Calculated properties

The recoil ejection of SiF from the surface of H-terminated Si(110) (initially one H per surface Si) with 7.2 H atoms per nm² replaced by F (individual trajectory after a 8.874 eV surface-normal kick toward the vacuum on SiF as a whole, linked to the slab by 3 Si–Si bonds, its Si located 1.33 Å below the uppermost atom, 1.25 nm² cell at 0 K) was studied in r2SCAN molecular dynamics, where its force pulling the SiF back (at 8.79 fs) equals 3.00 eV/Å, its force pulling the SiF back (at 17.79 fs) equals 3.87 eV/Å, its force pulling the SiF back (at 29.79 fs) equals 3.53 eV/Å, its force pulling the SiF back (at 41.79 fs) equals 2.50 eV/Å, its force pulling the SiF back (at 59.79 fs) equals 1.99 eV/Å and its force pulling the SiF back (at 82.29 fs) equals 1.35 eV/Å.